Simulation summary

## V₃Mo₅ [No. 123], P = 4 GPa
PET-OMat-S (machine-learned potential) results
remark: without LO-TO splitting
maximum zone-center phonon frequency (no LO-TO splitting): 302 cm^-1

## Mg₃GaO [No. 221]
WC results
remark: without LO-TO splitting
maximum zone-center phonon frequency (no LO-TO splitting): 390 cm^-1

## CaZnGa₆ [No. 123]
DFT-r2SCAN results
remark: without LO-TO splitting
maximum zone-center phonon frequency (no LO-TO splitting): 208 cm^-1

## CdIn2GeO6 [R-3]
DFT-PBEsol results
remark: without LO-TO splitting
maximum zone-center phonon frequency (no LO-TO splitting): 664 cm^-1

## GaSeF [No. 160], P = 6 GPa
HSE06+D3 results
remark: without LO-TO splitting
maximum zone-center phonon frequency (no LO-TO splitting): 632 cm^-1

## Ti₂MoZr₆N₃ [No. 12]
PET-MAD-S 1.6 (machine-learned potential) results
remark: without LO-TO splitting
maximum zone-center phonon frequency (no LO-TO splitting): 689 cm^-1

## NbTaSi₂C₄ [No. 156], under uniaxial strain of -0.8% in the [11-20] direction
DFT-r2SCAN results
remark: without LO-TO splitting
maximum zone-center phonon frequency (no LO-TO splitting): 724 cm^-1

## TiVMo₂O₆ [No. 146], under biaxial strain of +1.2% in the (0001) plane
DFT-r2SCAN results
remark: doubtful; without LO-TO splitting
maximum zone-center phonon frequency (no LO-TO splitting): 595 cm^-1

## BiP₃O₄F₄ [No. 1]
HSE06+D3(BJ) results
remark: without LO-TO splitting
maximum zone-center phonon frequency (no LO-TO splitting): 1080 cm^-1

## SnSe₂ (tin diselenide) [No. 122], under uniaxial strain of -1.5% in the [110] direction
PET-OMat-S (machine-learned potential) results
remark: without LO-TO splitting
maximum zone-center phonon frequency (no LO-TO splitting): 231 cm^-1

## Fe₃Ni [No. 194]
DFT-PBEsol results
remark: not the ground state; doubtful: the run may have ended in a false, metastable or unconverged electronic or spin state; without LO-TO splitting
maximum zone-center phonon frequency (no LO-TO splitting): 312 cm^-1

## CaAl₂O₄ (monocalcium aluminate) [No. 11], (001)-plane biaxial strain: +1.6%, cell clamped out of plane
DFT-r2SCAN results
remark: without LO-TO splitting
maximum zone-center phonon frequency (no LO-TO splitting): 711 cm^-1

## SbSeBr (antimony selenobromide) [No. 186]
r2SCAN+D3(BJ) results
remark: without LO-TO splitting
maximum zone-center phonon frequency (no LO-TO splitting): 222 cm^-1

## alpha-SrSiO3 [C2/c], +3.6% biaxial strain in the (001) plane, other dimensions held
DFT-PBEsol results
remark: without LO-TO splitting
maximum zone-center phonon frequency (no LO-TO splitting): 1089 cm^-1

## In₃Ga₂AlAs₆ [No. 156]
DFT-r2SCAN results
remark: without LO-TO splitting
maximum zone-center phonon frequency (no LO-TO splitting): 365 cm^-1

## CrRh₄ [No. 87], under uniaxial strain of +1% in the [100] direction
DFT-PBEsol results
remark: without LO-TO splitting
maximum zone-center phonon frequency (no LO-TO splitting): 230 cm^-1

## ordered Ba₀.₅Sr₀.₅F [No. 166], under biaxial strain of -1.5% in the (0001) plane
DFT-PBEsol results
remark: without LO-TO splitting
maximum zone-center phonon frequency (no LO-TO splitting): 281 cm^-1

## Cd₂Sn₂NAs₃ [No. 5]
PET-OMat-S+D3(BJ) (machine-learned potential) results
remark: without LO-TO splitting
maximum zone-center phonon frequency (no LO-TO splitting): 532 cm^-1

## LaCN₂I [No. 11]
DFT-PBEsol results
remark: without LO-TO splitting
maximum zone-center phonon frequency (no LO-TO splitting): 2000 cm^-1

## BiRhI₆ [No. 5], under uniaxial strain of -0.75% in the [100] direction
rVV10 results
remark: without LO-TO splitting
maximum zone-center phonon frequency (no LO-TO splitting): 188 cm^-1

## Bi₂S₂Se [No. 71]
DFT-PBEsol results
remark: without LO-TO splitting
maximum zone-center phonon frequency (no LO-TO splitting): 213 cm^-1

## TiTe₃ (titanium tritelluride) [No. 11]
DFT (LDA) results
remark: without LO-TO splitting
maximum zone-center phonon frequency (no LO-TO splitting): 260 cm^-1

## In5GaAs2Sb4 [C2], +4.5% biaxial strain in the (001) plane, other dimensions held
DFT-r2SCAN results
remark: without LO-TO splitting
maximum zone-center phonon frequency (no LO-TO splitting): 188 cm^-1

## RuPSe [P21/c]
DFT-PBEsol results
remark: without LO-TO splitting
maximum zone-center phonon frequency (no LO-TO splitting): 392 cm^-1